First-principles data

With PBEsol on HSE06 bands + SOC, we obtain for CaC2-III (C2/m) a directionally averaged electron mobility at 300 K of 48.48 cm2/V·s.